According to DFT-HSE06, the (010) WSi$_3$C$_4$ surface [Cm, no. 8] (4.6 Å slab) has a calculated band gap of 0.59 eV.

According to WC, a (101)-oriented film of niobium chromium silicide Nb$_4$CrSi$_3$ (around 9 Å in thickness) has a calculated band gap of 0.00 eV.

At the DFT-HSE06 level, the (110) surface plane of thallium zirconium telluride Tl$_4$ZrTe$_4$ [C2/m, no. 12] (12.1 Å slab) shows a calculated band gap of 1.33 eV.

At the DFT-HSE06 level, the (010) intermetallic MgAu$_3$Zn$_4$ surface [C2/m, no. 12] (3.6 Å slab) shows a calculated band gap of 0.00 eV.